Compound	Symmetry	Functional	Result	measured
LiCo6Ge6(0001) slab	P6/mmm, #191	DFT-r2SCAN	E_surf 1.49 J m-2	-
Ca5Al2Sb6(010) slab	Pbam, #55	r²SCAN+rVV10	E_surf 0.80 J m-2	-
CrSi2-type NbGe2	-	DFT-r2SCAN	formation energy -0.33 eV atom⁻¹	formation enthalpy -87.1 kJ/mol (hexagonal, 298 K, derived from disproportionation temperature and thermodynamic data)
Ta3Mo5	Immm	DFT-r2SCAN	cell volume per atom 16.4 Å³ per atom	-
Hf3C2O	C2/m	r²SCAN+rVV10	magnetic moment 0.00 μB per atom	-
LaSc3Te6	C2, #5	DFT-HSE06	cell volume per atom 33.3 Å³ per atom	-
Ba2LaTaO6(31-1) slab	C2/m, #12	DFT-r2SCAN	E_surf 0.99 J m-2	-
Cu3Nb2O8	P-1, #2	r²SCAN+U with independent particles and r²SCAN+U's gap, at long wavelengths	Δn(ω→0) in the IPA 0.244; static refractive index in the independent-particle approximation 2.35	-